Calculated properties

PBEsol on r²SCAN geometries predicts that dissolved Ga in CoSi2 (space group Fm-3m) (rich limits set by the pure elements or spontaneous vacancies, ignoring other compounds) (remark: the same calculation in r2SCAN missed its lab check; this route is in doubt) has a Q (V_Si mechanism, equilibrium, Co-rich, from the most stable site) of 3.23 eV and an equilibrium activation energy for diffusion by the Si vacancy mechanism, relative to its most stable site (Si-rich limit) of 4.34 eV. PBEsol on r²SCAN geometries predicts that solute Rh atoms in TaSi2 (space group P6_222) (rich limits set by the pure elements or spontaneous vacancies, ignoring other compounds) (remark: the same calculation in r2SCAN missed its lab check) has a Q (V_Si mechanism, equilibrium, Ta-rich, from the most stable site) of 2.14 eV and an equilibrium activation energy for diffusion by the Si vacancy mechanism, relative to its most stable site (Si-rich limit) of 4.67 eV. PBEsol on r²SCAN geometries predicts that dissolved Be in RhSi (space group Pnma) (rich limits set by the pure elements or spontaneous vacancies, ignoring other compounds) (remark: the same calculation in r2SCAN missed its lab check) has a Q (V_Si mechanism, equilibrium, Rh-rich, from the most stable site) of 2.33 eV and an equilibrium activation energy for diffusion by the Si vacancy mechanism, relative to its most stable site (Si-rich limit) of 4.92 eV.